DFT results

DFT (LDA) predicts that CdF6Sn (space group R-3) (under biaxial strain of +3% in the (0001) plane) (remark: doubtful: it relaxed to a cell whose proportions differ from the given one's by over 8%) has a computed lowest direct band-gap energy E_dir of 3.665 eV. mBJ predicts that CdLi2S4Sn (space group Pmn2_1) (under biaxial strain of -1.5% in the (010) plane) has a computed lowest direct band-gap energy E_dir of 3.188 eV. In the lab, unstrained CdLi2S4Sn (Pmn21) shows an optical gap of 3.26 eV (diffuse-reflectance spectroscopy). GLLB-SC gives defect chalcopyrite mercury gallium sulfide (under biaxial strain of +1.5% in the (001) plane) a computed lowest direct band-gap energy E_dir of 2.926 eV. In the lab, unstrained HgGa2S4 (I-4) shows a smallest direct gap of 2.84 eV. DFT (LDA) gives PbSiO3 (lead(II) metasilicate) (space group Pm-3m) (at the lattice parameters of PbGeO3) a computed lowest direct band-gap energy E_dir of 2.603 eV. DFT (PBE) gives a two-dimensional crystal of PtS2 (platinum disulphide) a computed lowest direct band-gap energy E_dir of 1.892 eV. DFT (r2SCAN) gives Cd2HgS2Se (space group Cm) a computed lowest direct band-gap energy E_dir of 0.713 eV. DFT (PBE) gives Hf2SnSiO8 (space group I-4m2) (+3% biaxial strain in the (001) plane, other dimensions held) a computed lowest direct band-gap energy E_dir of 3.045 eV. DFT (PBE) predicts that Br6Na3P (space group Fm-3m) (under 1 GPa pressure) has a computed lowest direct band-gap energy E_dir of 2.326 eV.